DFT results

aluminum-doped Hf₀.₅Zr₀.₅O₂ in the polar Pca2_1 phase, Al on 6.25% of cation sites with compensating V_O on 1.56% of O sites, (001) film, +2% epitaxial strain, one Hf₁₅Zr₁₅Al₂O₆₃ SQS supercell / r2SCAN+rVV10 / average transverse effective charge Z*T of Al: 3.34 e / average transverse effective charge Z*T of Hf: 5.20 e / average transverse effective charge Z*T of Zr: 5.27 e / average transverse effective charge Z*T of O: -2.60 e
wurtzite GaN alloyed with Mg and Ti at 25% and 25% of the cation sites, respectively, zero stress, one Ga₂₄Mg₁₂Ti₁₂N₄₈ special quasirandom structure (SQS) / LDA (remark: not checked against measurements) / c-axis longitudinal speed of sound under open-circuit conditions: 7.38 km/s
gaseous LaCl, name: lanthanum monochloride / binary-encounter-Bethe (BEB) theory on Hartree-Fock orbitals with an ωB97M-V threshold (remark: not checked against measurements; its ionization threshold is unsure; Hartree-Fock's electronic state may differ from DFT's; a ground state's spin is unsure; spin-contaminated) / total electron-impact ionization cross section Q_ion(50 eV): 11.4 Å² / total electron-impact ionization cross section Q_ion(70 eV): 10.9 Å² / total electron-impact ionization cross section Q_ion(100 eV): 9.90 Å² / total electron-impact ionization cross section Q_ion(200 eV): 7.17 Å² / total electron-impact ionization cross section Q_ion(500 eV): 3.95 Å² / total electron-impact ionization cross section Q_ion(1000 eV): 2.33 Å²
polar orthorhombic (Pca21) ZrO2 with Ce on 6.25% of the cation sites, (001) film at -2% biaxial strain, one quasi-random Zr30Ce2O64 cell, single domain, axis 1 the long one and 3 along the polarization as counted from fluorite / r²SCAN (remark: not checked against measurements) / elastic constant C11: 418 GPa / elastic constant C22: 389 GPa / elastic constant C33: 404 GPa / elastic constant C23: 149 GPa / elastic constant C13: 134 GPa / elastic constant C12: 187 GPa
gas-phase reaction WCl5 + Si(NH2)4 → W(NH2)Cl4 + SiCl(NH2)3, second reactant: a molecular model of an amino group; surface modeled: silicon nitride / transition-state theory with Eckart tunneling on ωB97M-V//ωB97X-D3(BJ) (remark: not checked against measurements; another of the model's groups binds in the highest saddle, which may lie too low; overstated, as the saddle lies below the reactants; strong spin-orbit coupling is left out) / log10 P_rxn (per collision, T = 100 °C, high-pressure limit): -3.5 / log10 P_rxn (per collision, T = 200 °C, high-pressure limit): -4.3 / log10 P_rxn (per collision, T = 300 °C, high-pressure limit): -4.8 / log10 P_rxn (per collision, T = 400 °C, high-pressure limit): -5.2
Al3Zr (I4/mmm), randomly placed Zr vacancies, D023 structure, 12.0 per 100 lattice sites, or 48% of the Zr sites / r2SCAN on PBEsol geometries (remark: a cell changed shape, which a film might not allow) / approximate relative contribution of zirconium to the PDOS at EF: 52 % / approximate relative contribution of aluminum to the PDOS at EF: 48 %
amorphous form of Ga₂O₃, O atom (bonded to 3 Ga; 3.26 Å from the defect) at interstitial H (charge -1; as H on metal; nearest metals Ga at 1.5 Å, Ga at 3.0 Å, Ga at 3.1 Å, Ga at 3.1 Å and Ga at 3.2 Å) / r²SCAN (remark: not checked against measurements; a learned potential made the glass; usually not the lowest form at this charge; without the cell's charged background, about 0.2 eV higher per unit of positive charge; with the core hole its sign may differ) / initial-state oxygen 1s core-electron binding energy minus its mean value in the film without defects: 0.14 eV / ΔEB(O 1s, initial state) with respect to the same site in the defect-free cell: -0.09 eV
amorphous indium-zinc oxide (1:3 In:Zn), In atom (bonded to 5 O; 3.14 Å from the defect) at an O vacancy holding one H (charge +1; as H on metal; the missing O was bonded to 1 In and 3 Zn; nearest metals In at 1.9 Å, Zn at 2.0 Å, Zn at 2.0 Å, Zn at 2.3 Å and Zn at 3.4 Å) / HSE06 on r2SCAN geometries (remark: such values missed their lab check, which had only other elements; a learned potential made the glass; includes a lasting rearrangement of the glass) / ¹¹⁵In quadrupolar coupling constant C_Q: 313 MHz
amorphous gallium-zinc oxide (1:5 Ga:Zn), O atom (bonded to 4 Zn; 2.76 Å from the defect) at interstitial H (charge -1; as H on metal; nearest metals Zn at 1.6 Å, Zn at 1.7 Å, Zn at 2.2 Å, Zn at 2.8 Å and Zn at 3.2 Å) / r²SCAN (remark: not checked against measurements; a learned potential made the glass; usually not the lowest form at this charge; includes a lasting rearrangement of the glass; without the cell's charged background, about 0.2 eV higher per unit of positive charge; with the core hole its sign may differ) / initial-state oxygen 1s core-electron binding energy minus its mean value in the film without defects: -0.43 eV / ΔEB(O 1s, initial state) with respect to the same site in the defect-free cell: -0.11 eV
gaseous TaF5(py), name: pentafluoro(pyridine)tantalum / ωB97M-V//ωB97X-D3(BJ) / ΔE for cation relaxation from the neutral equilibrium structure: -0.35 eV / ΔE for anion relaxation from the neutral equilibrium structure: -0.51 eV
reaction Ir(EtCp)(cod)* → Ir(cyclo[CCH2CH2CHCHCH2CH2CH])(EtCp)* + H* on Ir(111) precovered with 0.6 (EtCp) per nm², 1.61 nm² cell, cod: 1,5-cyclooctadiene / RPBE//rev-vdW-DF2 (remark: the reactant is unbound in this method, so this means little) / activation energy (Ea) relative to the adsorbed reactant state: 0.94 eV
initially bare RuO2(110), after replacing 7.7 O per nm² by 2 Cl each, 1.18 nm² cell / r2SCAN+rVV10 (remark: a rebuilt layer, which a real surface needn't reach; its electronic state is in doubt) / initial mean Bader charge on lifted surface Ru with 5 bonds to added Cl: 1.97 e / final mean Bader charge on lifted surface Ru with 5 bonds to added Cl: 1.52 e / mean intact Ru–O back-bond length prior to modification for a raised surface Ru atom that binds 5 added Cl: 1.953 Å / mean bond length after surface treatment for the retained back bonds to oxygen of a lifted surface ruthenium atom binding 5 added Cl: 1.930 Å
otherwise H-passivated Si(001)-(2×1) surface, band of the twist of SiH2 bonded to Cl and Ge (one mode per cell) at the reacting site after the step SiH2Cl2(g) → SiH2Cl* + Cl* (at the two atoms of one dimer (bare Si and bare Ge)), slab model with a cell area of 2.4 nm² / PBEsol (remark: the product may have lower forms) / harmonic frequency ω: 656 cm-1
otherwise clean Si(001)-(2×1) with a Ge top layer, reaction SiH2* → SiH* + H* (decomposition of an adsorbed fragment; the group's H moves to a surface Ge atom that is two bonds from its site) bridging the two atoms of one dimer (Ge and Ge), 2.36 nm² simulation cell / transition-state theory on RPBE//r2SCAN+rVV10 (remark: r2SCAN+rVV10 missed its lab check on barriers; the path was followed in a higher electronic state) / log10 of the rate constant in s⁻¹ at 400 °C: 3.6 / log10 of the rate constant in s⁻¹ at 600 °C: 5.7 / log10 of the rate constant in s⁻¹ at 800 °C: 7.1 / log10 of the rate constant in s⁻¹ at 1000 °C: 8.0
neutral He atom interacting with a neutral Sr atom in vacuum, pair energy minus the sum of the isolated-atom energies, lowest state found / scalar-relativistic Hartree-Fock (remark: not checked against measurements) / interaction energy at a separation of 0.7 Å: 79.73 eV / interaction energy at a separation of 0.8 Å: 53.09 eV / interaction energy at a separation of 0.9 Å: 36.85 eV / interaction energy at a separation of 1 Å: 26.19 eV / interaction energy at a separation of 1.1 Å: 18.75 eV / interaction energy at a separation of 1.2 Å: 13.41 eV
Σ3 (221̄)/(001)[11̄0] asymmetric tilt grain boundary in fcc Cu / r²SCAN / largest interstitial site radius, taken to the nearest atomic centre rather than the atom's surface: 1.90 Å